DFT results

compound  symmetry  method  remark  ΔEf [eV per atom]
Zn2Cu2Ca3P4  P-3m1  r2SCAN meta-GGA  -  -0.93
In2Ga2S2TeSe  Pm  GGA-PBEsol  -  -0.43
GaInAg2Te4  I-42m  r2SCAN meta-GGA  -  -0.34
CoIr3Sb4Te4  R3  GGA-PBEsol  -  -0.37
Mg3Rb2SiAs4  C222  r2SCAN+rVV10  doubtful: it includes the strain energy of another functional's geometry  -0.69
Nb2Tl  I4/mmm  optB88-vdW  -  0.23
BiHgNaF6  P3  vdW-DF3-opt1  -  -2.30
WHf3CN3  Amm2  MACE-MPA-0 (machine-learned potential)  -  -1.24
IrCuZnSn  I-4m2  r2SCAN+SOC  -  -0.07
AgSbSe2S  Cmc2_1  r2SCAN meta-GGA  -  -0.06
Cd2ZnC3N6  C2/m  r2SCAN+D3(BJ)-ATM  -  -0.08
Cs2KIrBr6  Fm-3m  MS-PBEl  -  -1.20
AlZnBaSi2  I-4m2  HSE06 hybrid DFT  doubtful: it includes the strain energy of another functional's geometry  -0.27
Ga2Ni2MgLa  P-3m1  HSE06 hybrid DFT  -  -0.51
ZnAgCuGeS4  I-4  r2SCAN meta-GGA  -  -0.52
Al2Ga2N3P  Cmm2  r2SCAN meta-GGA  -  -0.79
ZnAgCuSiS4  I-4  GGA-PBEsol  -  -0.53
AuPtPd2  P4/mmm  PET-OMat-S (machine-learned potential)  -  -0.06
ordered Sn0.375Si0.125Ge0.5  Amm2  N12  -  0.10
PtCaP  P6_3/mmc  GGA-PBEsol  -  -1.15
ZrMoZn4  F-43m  rMS-RPBEl  -  -0.20
Cu3NiMg2  R-3m  DFT-LDA  -  -0.17
Pd2PtTeS5  Cm  rVV10  -  -0.35
ZnNiSi  Imma  PET-OMat-S (machine-learned potential)  -  -0.15
Bi2Sn2Te2S3  Cm  AM05  -  -0.24
Cu3NbS2Te2  Cmm2  r2SCAN meta-GGA  -  -0.55
CoFe5  P-62m  RPA@PBEsol  doubtful: it includes the strain energy of another functional's geometry  0.21
Zr3HfSTe7  P3m1  rVV10  -  -0.92
BiRuNb  F-43m  GGA-PBEsol  -  -0.06
M'-type lutetium tantalate  -  AM05  doubtful: it includes the strain energy of another functional's geometry  -3.40
Pb3BaSe4  Cmmm  BEEF-vdW  -  -0.98
GaWO4F  P4/nmm  r2SCAN meta-GGA  -  -2.32